Computed values

[r²SCAN] amorphous In-Ga-Zn-O (In:Ga:Zn = 4:1:1), In atom (bonded to 5 O; 3.91 Å from the defect) at an O vacancy holding two H (charge 0; as two H on metals; the missing O was bonded to 3 In and 1 Zn; nearest metals In at 2.2 Å, Zn at 2.2 Å, In at 2.3 Å, In at 2.5 Å and Ga at 3.2 Å) (remark: not checked against measurements; a learned potential made the glass; with the core hole its sign may differ): In 1s binding energy shift in the initial-state approximation, relative to the In mean in the pristine film = 0.03 eV, In 1s binding energy shift without final-state effects, relative to the same atom in the absence of the defect = -0.04 eV
[GGA-PBEsol] hydroxyl-terminated monoclinic HfO₂(1̄11) with 2.3 terminal and 2.3 bridged OH per nm², band of the Hf-O stretch of O bonded to three Hf and Si (mixed with the skeletal bend at Si bonded to two Cl, two O and Si; one mode per cell) at the reacting site after the step O-H* + Si2Cl6 → O-Si(SiCl3)Cl2* + HCl (SiCl3 = trichlorosilyl), cell covering 1.3 square nanometres (remark: such values missed their lab check in r2SCAN+rVV10; the product may have lower forms; less sure, as it couples to atoms that were held): band position (harmonic approximation) = 439 cm-1
[HSE] wurtzite gallium nitride (space group P6₃mc), boron-arsenic pair (B_Ga–As_N), net spin moment: 0 μB for charge +2, 1 μB for charge +1 (remark: such values missed their lab check): Franck–Condon energy E_FC in final charge state +2, from the ground-state geometry of initial charge state +1 = 0.74 eV, Franck–Condon energy E_FC in final charge state +1, from the ground-state geometry of initial charge state +2 = 1.97 eV
[r²SCAN] O vacancy with added H near the interface of SiO₂ on the polar faces of GaN, 5.8 Å from the Ga-face GaN (0001) interface (interface 1) into the amorphous SiO₂ (remark: one site in one model; not checked against measurements): E_b (>0 bound) vs. interstitial H at 3.9 Å in a-SiO₂, E_F = E_CBM(GaN) = 0.64 eV
[r²SCAN] amorphous In-Ga-Zn-O (In:Ga:Zn = 10:1:1), O vacancy holding one H (charge 0; as H on metal; the missing O was bonded to 4 In; nearest metals In at 1.9 Å, In at 2.0 Å, In at 2.5 Å, In at 2.9 Å and In at 4.1 Å) (remark: not checked against measurements; a learned potential made the glass; it may ionize in a larger cell; this form is never the stable one in HSE06): standard deviation of the complete electron paramagnetic resonance line shape from hyperfine coupling to indium, gallium and hydrogen nuclei = 258.0 mT, residual In, Ga and H hyperfine-induced ESR width without the dominant nucleus (SD of the full spectrum about its centre) = 182.0 mT, fractional spin participation ratio in a supercell of approximately 180 atoms = 0.060
[r²SCAN+rVV10] low-cristobalite SiO₂(101) (single-silanol coverage: 4.9 nm⁻²), band of the bend of OH bonded to Si (the 2nd highest in wavenumber of 6 such; one mode per cell) at the reacting site before the step Si-O-H* + HfCl4 → Si-O-HfCl3* + HCl (earlier: SiCl4 binds at O-H and loses Cl as HCl, then H2O replaces the grafted group's Cl with OH, releasing HCl (three times)), cell covering 1.6 square nanometres (remark: such values missed their lab check in r2SCAN+rVV10): band position (harmonic approximation) = 1085 cm-1, ν̃_harm with H replaced by ²H = 799 cm-1
[GGA-PBEsol] (Zn, La) co-substituted perovskite BaTiO₃ (1 Zn on Ti sites and 2 La on Ba sites per 8 formula units), lowest-energy ordering found, stress-free Cm structure, pseudocubic setting with a ≤ b ≤ c, clamped single-domain response at 0 K (remark: the same calculation in r2SCAN+rVV10 missed its lab check; the cell is polar, so this may be a frozen ferroelectric's response): minimum principal static relative permittivity = 40.5, intermediate principal static dielectric constant = 65.9, static relative permittivity ε_r (maximum principal value) = 346
[r²SCAN with semicore states] amorphous In-Ga oxide (In:Ga = 2:1), In atom (bonded to 6 O at 2.10 to 2.46 Å), defect-free, quenched sample 6 (remark: such values missed their lab check, which had only other elements; a learned potential made the glass): ¹¹⁵In quadrupolar coupling constant C_Q = 276 MHz
[CCSD(T)//ωB97X-D3(BJ)] homogeneous gas reaction of Rh(CH₂CHCH₂)(CO)₂ with N₂O yielding RhO(CH₂CHCH₂)(CO)₂ and N₂ by transfer of an oxygen atom (remark: the same calculation in ωB97M-V missed its lab check on activation energies; part of the path wasn't followed, so the barrier may be higher; a far lower saddle may exist; its basis overbinds saddles with such heavy atoms, so the barrier is probably too low): ΔH‡(298 K) relative to separated reactants on the singlet surface = 162.4 kJ/mol
[GGA-PBEsol] W (space group Im-3m), interstitial N at the ⟨100⟩ edge dislocation, Burgers vector ⟨100⟩, line along ⟨011⟩, glide plane (011), one defect per 8.9 Å of line: shortest interatomic distance to N at the core = 1.98 angstrom, Loewdin partial charge of the nitrogen atom at the dislocation core = -0.57 e, distance r from the core center, most stable site = 1.8 angstrom, excess Voronoi volume of the lowest-energy site, evaluated in the undecorated dislocation core = 14.2 %
[transition-state theory with Eckart tunneling on PW6B95-D3(BJ)//ωB97X-D3(BJ)] SiH₂ClCH₃ + Al(CH₃)₃ → SiH₂(CH₃)₂ + Al(CH₃)₂Cl (gas-phase ligand exchange) (remark: not checked against measurements): log₁₀ of the rate coefficient in cm³ molecule⁻¹ s⁻¹ at 100 °C in the high-pressure limit = -25.2, log₁₀ of the rate coefficient in cm³ molecule⁻¹ s⁻¹ at 200 °C in the high-pressure limit = -23.0, log₁₀ of the rate coefficient in cm³ molecule⁻¹ s⁻¹ at 300 °C in the high-pressure limit = -21.6, log₁₀ of the rate coefficient in cm³ molecule⁻¹ s⁻¹ at 400 °C in the high-pressure limit = -20.6
[HSE] B4 zinc oxide, sulfur substitutional on oxygen, charge +1, spin 1/2, about C1 symmetry, nucleus: Zn with 3 O at 1.93 to 1.94 Å and 1 S at 2.28 Å, 2.28 Å from the atom with the most spin, the higher in isotropic coupling's size of 2 such (remark: this charge is never the stable one; not fully relaxed; probably depends on the cell's size; sensitive to the k-mesh; the isotropic part lacks core polarization): ⁶⁷Zn principal hyperfine coupling constant (smallest in magnitude) = -17.5 MHz, intermediate-magnitude principal value of the ⁶⁷Zn hyperfine tensor = -29.1 MHz, ⁶⁷Zn A-tensor principal value (largest by magnitude) = -34.3 MHz
[r²SCAN on r²SCAN+rVV10 geometries] Si₀.₅Ge₀.₅(100) slab with one Si-bound OH and one Ge-bound H per dimer, alternating between the two sides of the row, C atom (in C5H2F6O2; bonded to O and 2 C) of reacted hexafluoroacetylacetone (enol) (inserted into a surface Ge-Si bond), coverage = 0.82/nm2 (remark: one random arrangement of the alloy; other products may be lower; less sure, as electrons probably drifted into a level that the hole pulls down): QTAIM charge of C in the presence of the core hole, including the hole's charge = -0.52 e, Bader electron gain ΔN of the adsorbate in response to core ionization (overestimates the transferred charge) = 0.27
[r²SCAN+rVV10//rev-vdW-DF2] Al(N(CH3)2)3 adsorbed on Al/Sc-terminated Al3Sc(111) precovered with 2.0 Me-amd per nm², 2.03 nm² cell, Me-amd: N,N'-dimethylacetamidinate (remark: the same calculation in rev-vdW-DF2 missed its lab check on clean surfaces): binding energy to the surface (negative if bound) = -1.68 eV, adsorption energy penalty vs. the clean surface (positive = weaker binding) = 0.45 eV
[r²SCAN] a-Ga-Zn-O (cation ratio Ga:Zn = 5:1), Ga atom (bonded to 4 O; 3.37 Å from the defect) at an O vacancy (charge +2; the missing O was bonded to 3 Ga; nearest metals Ga at 2.0 Å, Ga at 2.1 Å, Ga at 2.7 Å, Ga at 2.7 Å and Zn at 3.2 Å) (remark: such values missed their lab check; a learned potential made the glass): ⁷¹Ga C_Q = 16.7 MHz, quadrupolar asymmetry parameter η_Q = 0.39
[rev-vdW-DF2] pristine Ru(0001), band of the C-H stretch of CH2 bonded to C and three Ru (the higher in wavenumber of 2 such; one mode per cell) at the reacting site after the step ZnEt* → Zn* + Et* (earlier: ZnEt2 dissociates at its bond to Et), cell covering 1.0 square nanometres (remark: not checked against measurements; the product may have lower forms): infrared band strength per cell for out-of-plane polarisation = 0.7 km/mol